DFT results

When an ordered monolayer of the amine C10H6F17N (R-NH2 → RNH2*, R = 1H,1H,2H,2H-perfluorodecyl) on bare GaN(10-10) is calculated with BEEF-vdW on rev-vdW-DF2 geometries (remark: this kind of calculation missed its lab check; at one density or more, protons moved, so the layer isn't quite the equation's product), the grafting density giving the lowest per-molecule energy (of 2.03, 2.43 and 3.04) is 2.43 molecules/nm².
When an ordered monolayer of the thiol C18H38S (R-SH → RS* + ½ H2, R = octadecyl) on unmodified NiAl (110) surface is calculated with BEEF-vdW on rev-vdW-DF2 geometries (remark: this kind of calculation missed its lab check), the packing density with the lower energy per molecule (3.46 vs. 4.33) is 4.33 molecules/nm².